glassy InGaZnO₄, Ga atom (bonded to 5 O; to 6 O without the defect; 2.93 Å from the defect) at interstitial H (charge +1; as a hydroxyl; nearest metals In at 2.4 Å, In at 2.6 Å, Ga at 2.9 Å, In at 3.0 Å and Ga at 3.1 Å) / LAK on r²SCAN geometries (remark: such values missed their lab check; a learned potential made the glass) / gallium-71 quadrupolar coupling C_Q -15.5 MHz